DFT results

| formula | system | theory | remark | average bond length in cation layer 13 from the surface (averaged over both surfaces) [Å] |
|---|---|---|---|---|
| (210) slab in vacuum with 26 cation layers cleaved from bulk rock-salt MgO (space group Fm-3m) | uncovered surfaces | r2SCAN+rVV10 | not checked against measurements | 2.093 |